An N atom (in C9H23HfN3; bonded to 2 C and Hf; accepting an H bond from O; one of 2 alike) of the adsorbed product of the step O-Hf(NEtMe)3* + H → O-Hf(NEtMe)2(NMeCHMe)* + H2 (earlier: Hf(NEtMe)4 binds at O-H and loses NEtMe as HNEtMe) on (101) surface of α-cristobalite SiO2 with a single-silanol density of 4.9 nm⁻² (adsorption density 0.61 nm⁻²) was studied in r²SCAN ΔSCF on r²SCAN+rVV10 geometries (remark: its lab check passed, but had no case like this; the product may have lower forms), where its N 1s XPS peak position on a binding-energy scale zeroed at the adsorbate-free surface's vacuum level and calibrated with one measured line equals 403.07 eV.

A surface Zr atom (bonded to 6 O, and to F of the adsorbate; 1.3 Å below the adsorbate-free surface's top heavy atom) beside reacted HF (split into F (on Zr) and H (on O)) on bare, unpassivated (-111) surface of the monoclinic polymorph of ZrO2 (adsorption density 0.75 nm⁻²) was studied in PBEsol ΔSCF on r²SCAN+rVV10 geometries (remark: its lab check passed, but had no case like this; other products may be lower; less sure for a transition metal in a compound), where its ΔBE(Zr 3d5/2) vs. the substrate peak equals 0.13 eV.

Within r²SCAN + T-matrix and Boltzmann transport, the Mg interstitial (Mg_i) in IGZO (R3m, rhombohedral) (ordered structure, charge state +2, phonon-carrier scattering neglected, defect concentration 1×10²⁰ cm⁻³, directionally averaged) (remark: this method missed its lab check on dopants that give free carriers; the defect's scattering is probably a little low; the real, disordered material conducts heat much less well) is found to have a lattice thermal conductivity (LTC) at T = 200 K of 31.3 W/m·K, a lattice thermal conductivity (LTC) at T = 400 K of 14.3 W/m·K and a lattice thermal conductivity (LTC) at T = 600 K of 9.48 W/m·K.

Within PBE0-D3(BJ)//ωB97X-D3(BJ), the gas-phase reaction e + BClI → BCl + I⁺ + 2e (remark: not checked against measurements) is found to have a thermodynamic threshold energy at 0 K of 12.59 eV.

Br atom elimination from ZrClBr3 upon gas-phase electron capture to leave the ZrClBr2⁻ anion was studied in PBE0-D3(BJ)//ωB97X-D3(BJ) (remark: not checked against measurements; a ground state's spin is unsure), where its thermodynamic threshold energy at 0 K equals 2.72 eV.

Within ωB97M-V//ωB97X-D3(BJ), the gas-phase dissociation Ni(N2)⁻ (in loosely held pieces) → Ni⁻ + N2 (remark: not checked against measurements; unsure, as CCSD(T) disagrees; the double hybrid and the other functionals disagree) is found to have a reaction energy for dissociation at 0 K of 0.03 eV.

one added water molecule (whole or as two hydroxyls) in amorphous In-Zn oxide (In:Zn = 1:5) (at a site beside a void where it rests at charge 0 as two hydroxyls, with O bonded to Zn at 1.98 Å, Zn at 2.01 Å, In at 2.25 Å, and O bonded to Zn at 1.98 Å, In at 2.24 Å, Fermi level at the conduction band minimum, against water vapour) was studied in HSE06 (relaxed in HSE06) (remark: a learned potential made the glass; not checked against measurements, and a related check on crystals missed; without dispersion; one site in one model), where its defect formation energy E^f[X^q] for q = 0 equals -1.76 eV.

The reaction 1/2 S2(g) → S(surface) on initially bare Ir(111), after adsorbing 5.2 S per nm² (0.76 nm² cell) was studied in RPBE//r²SCAN+rVV10 (remark: r2SCAN+rVV10 missed its lab check), where its mean energy change of the reaction on going from zero to this coverage equals -2.44 eV and its coverage-averaged reaction energy, 3.9 nm⁻² → this coverage equals -2.32 eV.

free-standing monolayer 1H-MoS2 with one Mo vacancy (2D periodic supercell with 80 atoms) was studied in HSE06+rVV10 on r²SCAN+rVV10 geometries, where its highest occupied level relative to vacuum equals -6.27 eV and its lowest unoccupied eigenvalue aligned to the vacuum level equals -5.38 eV.

H2O(a) → OH(a) + H(a) on the Ru(0001) facet was studied in rev-vdW-DF2, where its O-H bond length in the transition state (breaking bond) equals 1.45 Å, its magnitude of the imaginary frequency at the transition state in the rigid-slab approximation equals 1143 1/cm, its q_Bader(ads) at the TS equals -0.37 e and its E_ZPE(TS) − E_ZPE(IS) equals -0.21 eV.

polar orthorhombic (Pca21) Hf0.5Zr0.5O2 with Gd on 6.25% of the cation sites and compensating vacancies on 1.56% of the O sites ((111) film at 0% biaxial strain, one quasi-random Hf15Zr15Gd2O63 cell, uniform polarization reversal with the polar and spacer layers swapping roles) was studied in r²SCAN+rVV10 (remark: this method missed its lab check; real films switch at far lower fields), where its intrinsic coercive field from the maximum slope of the switching path, forward equals 10.9 MV/cm and its intrinsic Ec from the steepest slope of the path (backward) equals 7.8 MV/cm.

The reaction SiH3CH3(g) → SiH2CH3* + H* (dissociative adsorption) at the two atoms of one dimer (bare Ge and bare Ge) on clean Si0.5Ge0.5(001)-2×1, strained to the lattice of Si (−2.0%) (2.36 nm² cell) was studied in r²SCAN+rVV10 (remark: not checked against measurements; one random arrangement of the alloy), where its binding energy before reaction (negative if bound) equals -0.52 eV and its reaction energy from separated reactants to product equals -1.62 eV.

Within r²SCAN, zinc- and titanium-codoped wurtzite Al0.67Sc0.33N, with 4.17% and 4.17% of cation sites occupied, respectively (zero stress, single Al28Sc16Ti2Zn2N48 SQS, monodomain state) (remark: not checked against measurements) is found to have a stiffness coefficient C11 of 300 GPa, a stiffness coefficient C12 of 147 GPa, a stiffness coefficient C13 of 132 GPa, a stiffness coefficient C33 of 199 GPa and a stiffness coefficient C44 of 97 GPa.

Within scalar-relativistic r²SCAN, the isolated neutral Ar–Ar diatomic system (spin treatment: unrestricted, state: lowest found) is found to have an expectation value of the S² operator with the atoms 1 Å apart of 2.00, an expectation value of the S² operator with the atoms 1.1 Å apart of 0.35, an expectation value of the S² operator with the atoms 1.2 Å apart of 0.00, an expectation value of the S² operator with the atoms 1.3 Å apart of 2.00, an expectation value of the S² operator with the atoms 1.4 Å apart of 2.00 and an expectation value of the S² operator with the atoms 1.5 Å apart of 0.00.

Within DD-r²SCAN, the Ti–O complex (Ti_Ga–O_i) in beta-gallia (C2/m, monoclinic) (ground-state configuration in each charge state) (remark: not checked against measurements) is found to have a relaxation volume in charge state -1 with the Fermi level at the valence band maximum of 12.1 Å3, an Ω_rel for q = -1 with EF at the conduction-band minimum of 4.9 Å3, a dE_f/dε_∥ ((001) biaxial strain, tension positive, charge state -1, EF = E_VBM) of -226 meV/% and a formation energy change per unit tensile strain under [100] uniaxial stress, q = -1, EF at the valence band maximum of -25 meV/%.

Within RPBE, NiAs-type nickel bismuthide is found to have a lattice parameter a of 4.223 Å and a c-axis length of 5.305 Å. In the lab, NiBi (P63/mmc) shows a = 4.07, c = 5.36 Å (NiAs type, composition may deviate from nominal).

Within ωB97X-D3(BJ), gaseous GaMe2⁻ (singlet, anion of: dimethylgallium) is found to have a ZPE of 1.844 eV.

fragmentation of a free CdS molecule into atomic cadmium and the S⁻ anion upon electron capture was studied in ωB97M-V//ωB97X-D3(BJ) (remark: not checked against measurements), where its thermodynamic threshold energy at 0 K equals -1.08 eV.

The F–F complex (F_O–F_O) in m-hafnium dioxide (charge -2, on the O site with 3 Hf at 2.04 to 2.14 Å, atom: F with 4 Hf at 2.25 to 2.67 Å, 1 F at 2.29 Å and 5 O at 2.49 to 2.71 Å, part of the defect) was studied in PBEsol ΔSCF on r²SCAN geometries (remark: such values missed their lab check, which had only other elements), where its F 1s XPS chemical shift vs. F on the O site (q = +1) equals -1.57 eV.

the reaction CO* → C* + O* on Si-terminated CoSi2(111) precovered with 16.1 Si per nm² (A = 1.12 nm²) was studied in r²SCAN+rVV10//rev-vdW-DF2 (remark: not checked against measurements; the surface itself rearranges), where its reaction energy for separately adsorbed reactants and products equals -0.05 eV.

Within r²SCAN+rVV10//rev-vdW-DF2, Al2 Zr3 (P42/mnm, tetragonal) (remark: not checked against measurements) is found to have a temperature-dependent free energy of formation evaluated at 200 °C in the harmonic approximation of -0.437 eV per atom, a temperature-dependent free energy of formation evaluated at 300 °C in the harmonic approximation of -0.434 eV per atom and a temperature-dependent free energy of formation evaluated at 400 °C in the harmonic approximation of -0.431 eV per atom.

the gas-phase reaction ZnI2 + H2O → ZnI(OH) + HI was studied in r²SCAN-D4//ωB97M-V (remark: not checked against measurements; the saddle lies below the separated products; the barrier from the reactants' complex may be much higher), where its apparent enthalpy barrier of the single step at 298 K, relative to infinitely separated reactants equals 74.4 kJ/mol.

Within HSE06, the In vacancy (V_In) in bixbyite indium sesquioxide (charge -2, spin 1/2, on the In site with 6 O at a mean 2.19 Å, about C1 symmetry, nucleus: In with 6 O at 2.07 to 2.28 Å, 2.28 Å from the atom with the most spin) (remark: this charge is never the stable one; the isotropic part lacks core polarization) is found to have a principal ¹¹⁵In hyperfine coupling constant of smallest magnitude of -115 MHz, a principal ¹¹⁵In hyperfine coupling constant of intermediate magnitude of -117 MHz and a largest-magnitude principal value of the ¹¹⁵In hyperfine tensor of -120 MHz.

gaseous Ta(NtBu)F2⁺ (singlet, cation of: (tert-butylimido)difluorotantalum) was studied in ωB97X-D3(BJ), where its q_Hirshfeld(Ta) equals 1.26 e, its sum of Hirshfeld atomic charges over the N-t-Bu ligand equals 0.06 e and its net charge on each F atom from Hirshfeld population analysis equals -0.16 e.